DFT results

Compound & System & Functional & Remark & Result \\
\hline
α-quartz SiO₂ & native silicon interstitial, minimum-energy configuration at every charge state & HSE & a doubtful state; depends on the cell's size; not checked against measurements & ΔE_form at ε_vol = -1.5% (hydrostatic), q = +4, E_F at VBM 20 meV; ΔE_form at ε_vol = +1.5% (hydrostatic), q = +4, E_F at VBM -3 meV; strain-induced shift in formation energy under -2% in-plane biaxial strain on (001), q = +4, E_F = E_VBM 49 meV; strain-induced shift in formation energy under +2% in-plane biaxial strain on (001), q = +4, E_F = E_VBM 17 meV; formation enthalpy change of the defect in charge state +4 with uniaxial loading along [100] to -1% strain, preferred orientation, Fermi energy at the valence-band edge -12 meV; formation enthalpy change of the defect in charge state +4 with uniaxial loading along [100] to +1% strain, preferred orientation, Fermi energy at the valence-band edge 28 meV \\
amorphous phase of In-Ga-Zn-O with 5:1:6 cation stoichiometry & O atom (bonded to 3 In and 1 Ga; to 2 In, 1 Ga and 1 Zn without the defect; 2.78 Å from the defect) at an O vacancy (charge +2; the missing O was bonded to 2 In and 1 Zn; nearest metals Zn at 2.1 Å, In at 2.4 Å, In at 2.4 Å, Zn at 3.0 Å and In at 3.3 Å) & r²SCAN & not checked against measurements; a learned potential made the glass; includes a lasting rearrangement of the glass; without the cell's charged background, about 0.2 eV higher per unit of positive charge; with the core hole its sign may differ & initial-state O 1s core-level binding energy shift relative to the O average in the defect-free film 0.21 eV; change in the atom's initial-state O 1s binding energy on introducing the defect -0.19 eV \\
β-Si₃N₄ & silicon on the nitrogen site, charge +2, spin 1/2, on the N site with 3 Si at a mean 1.73 Å, about C1 symmetry, nucleus: Si with 4 N at 1.71 to 1.87 Å, 2.91 Å from the atom with the most spin & PBEsol on HSE06 geometries & - & Voronoi atomic spin population ρ 0.007 electrons \\
Si(001)-(2×1) slab with the remaining surface sites passivated by hydrogen & band of the Si-Si stretch of SiH3 bonded to Si (mixed with the motion of the slab's own bonds; one mode per cell) at the reacting site after the step Si2H6(g) → Si2H5* + H* (at the two atoms of one dimer (bare Si and bare Si)), cell covering 2.4 square nanometres & r2SCAN+rVV10 & the product may have lower forms & ω_harm 413 cm⁻¹ \\
SiF₃N(CH₃)₂* → SiF₂N(CH₃)₂* + F* on the Si-terminated tetragonal WSi₂(112) surface & - & harmonic transition-state theory on r2SCAN+rVV10//rev-vdW-DF2 & the same calculation in rev-vdW-DF2 missed its lab check on barriers; the saddle has no imaginary mode on a rigid slab & log10(k_1/s⁻¹), forward step, T = 200 °C 6.0; log10(k_1/s⁻¹), forward step, T = 300 °C 7.0; log10(k_1/s⁻¹), forward step, T = 400 °C 7.7; log10 of the backward rate constant in site⁻¹ s⁻¹ at 300 °C and unit coverages -3.7; log10 of the reaction probability per gas-surface collision at 300 °C -2.8 \\
subsurface interstitial H under the Si-terminated C54-TiSi2(111) surface & axes a < b < c, 1.5 H atoms/nm², most stable site up to 2.15 Å deep & rev-vdW-DF2 & the clean surface is partly reconstructed & ν_min(H) (lowest of 3 modes, fixed host) 557 cm⁻¹; second lowest of the three H normal-mode frequencies in a rigid host 1061 cm⁻¹; highest of the three vibrational frequencies of H (host atoms fixed) 1492 cm⁻¹ \\
a 3-layer stack of GaS in AbbA BaaB AbbA stacking & sites lettered from the bottom, anions in capitals & rev-vdW-DF2 with spin-orbit coupling & not checked against measurements & contribution of layer 2 from the bottom to the conduction band minimum 41 %; contribution of layer 3 from the bottom to the conduction band minimum 30 % \\
cyclo[CH(SiH₃)CHCHCHCH]* → Cp* + SiH₃* on Ni-terminated δ-Ni₂Si(100) (* = adsorbed, axes b < a < c) & - & harmonic transition-state theory on r2SCAN+rVV10//rev-vdW-DF2 & the same calculation in rev-vdW-DF2 missed its lab check on barriers; it probably has a faster way to split & log10(k_1/s⁻¹), forward step, T = 200 °C 0.8; log10(k_1/s⁻¹), forward step, T = 300 °C 3.2; log10(k_1/s⁻¹), forward step, T = 400 °C 4.9; log10 of the backward rate constant in site⁻¹ s⁻¹ at 300 °C and unit coverages -1.4; log10 of the reaction probability per gas-surface collision at 300 °C 0.0 \\
pseudomorphic Rh on W(110) & - & GGA-PBEsol & the same calculation in r2SCAN+rVV10 missed its lab check on wetting & energy change per atom on transferring metal from its unstrained bulk to monolayer 1 (negative when it wets) -0.77 eV; layer-resolved formation energy per atom, ML 2, relative to unstrained bulk metal 0.56 eV; layer-resolved formation energy per atom, ML 3, relative to unstrained bulk metal 0.19 eV; difference in surface energy between the 1 ML-covered and clean substrate, film atoms referenced to the bulk metal -1.75 J m⁻²; mean adatom binding energy in the first ML, gas-phase atom reference (positive = bound) 7.44 eV; energy per atom to bury the first monolayer beneath the top substrate layer 0.87 eV \\
gaseous Zr(SH)2⁻ & doublet, anion of: bis(sulfanyl)zirconium & ωB97X-D3(BJ) & - & zero-point vibrational energy 0.432 eV; min. harmonic vib. freq. 65 cm⁻¹; maximum harmonic vibrational wavenumber 2417 cm⁻¹ \\
amorphous phase of In-Ga-Zn-O with 1:3:6 cation stoichiometry & Ga atom (with a share of the trapped electrons; neighbours O at 1.84, 1.86 and 1.89 Å; nearest metal Ga at 2.74 Å; 1.43 Å from the defect) at an O vacancy (charge 0; the missing O was bonded to 2 Ga and 2 Zn; nearest metals Ga at 1.4 Å, Ga at 1.6 Å, Zn at 2.1 Å, Zn at 2.5 Å and Zn at 3.3 Å) & HSE06 ΔSCF on r2SCAN geometries & not checked against measurements; a learned potential made the glass & Ga 2p core-level binding energy shift relative to the Ga average in the defect-free film -0.68 eV \\
aqueous cleavage of the Ge-S bond of Ge(OH)3-SGeH3 (a cluster model of sulfur-passivated germanium) by HCl & 1 M pre-complexed etchant, +3 explicit H2O, associative route & PBE0-D3(BJ)/SMD//B3LYP-D4 & this method missed its lab check & relative Gibbs energy of the pre-reactive complex (25 °C, separated reactants as zero) 6.8 kJ/mol; ΔG at 25 °C from the separated reactants to the first transition state (Ge–Cl bond formation with hydrogen transfer) 71.5 kJ/mol; Gibbs free energy of the intermediate (adduct) relative to the separated reactants at 25 °C 71.7 kJ/mol; relative Gibbs energy of the post-reaction complex (25 °C, separated reactants as zero) 31.7 kJ/mol \\
reduced-density amorphous InGaZnO₄ (ρ = 4.75 g cm⁻³) & In atom (neighbours O at 2.11, 2.11 and 2.14 Å; nearest metal Zn at 3.33 Å; 2.36 Å from the defect) with the most spin in its sphere at an O vacancy (charge +1; the missing O was bonded to 1 In, 1 Ga and 2 Zn; nearest metals Zn at 2.1 Å, Ga at 2.2 Å, In at 2.4 Å, Zn at 2.9 Å and Zn at 2.9 Å) & HSE06 on r2SCAN geometries & not checked against measurements; a learned potential made the glass; this method's Ga and In couplings were 30 to 70% too small in two measured radicals; the isotropic part lacks core polarization; this form is never the stable one in HSE06 & Fermi contact term for ¹¹⁵In 6998 MHz; ¹¹⁵In hyperfine coupling tensor principal component (smallest in magnitude) 6898 MHz; ¹¹⁵In hyperfine coupling tensor principal component (intermediate in magnitude) 6901 MHz; ¹¹⁵In HFCC (largest-magnitude principal component) 7194 MHz \\
shorted metal-ferroelectric-metal structure of Pca2_1 Hf₀.₅Zr₀.₅O₂(111) with Ru(0001) as top and bottom electrodes & 6 cation planes thick, ordered alloy, hcp Ru strained to fit the film, abrupt single-domain model, polarization counted from cubic fluorite, with Al in place of all the outermost cations and 1/2 O removed for each outermost cation at its top interface, polarized toward the top interface & TASK on r2SCAN+rVV10 geometries & not checked against measurements & out-of-plane electric field E_film (negative if opposed to the polarization P) 0.0 MV/cm \\
one Bi atom on free-standing pristine monolayer h-BN & at the transition state for passing through & r2SCAN+rVV10 & - & distance from the sheet's mid-plane 0.05 Å; QTAIM charge of Bi 0.60 e; atomic moment of bismuth by Hirshfeld analysis 0.61 μB; total spin moment M_tot 1 μB; shortest bismuth–nitrogen distance 2.13 Å; shortest bismuth–boron distance 2.17 Å \\
gaseous Ru(CO)4(PH3) & name: tetracarbonyl(phosphine)ruthenium & binary-encounter-Bethe (BEB) theory on Hartree-Fock orbitals with an ωB97M-V threshold & not checked against measurements; Hartree-Fock's electronic state may differ from DFT's & σ_ion (total, electron impact, 8 eV) 0.0270 Å²; σ_ion (total, electron impact, 10 eV) 0.546 Å²; σ_ion (total, electron impact, 12 eV) 1.23 Å²; σ_ion (total, electron impact, 15 eV) 2.48 Å²; σ_ion (total, electron impact, 20 eV) 5.58 Å²; σ_ion (total, electron impact, 30 eV) 11.7 Å² \\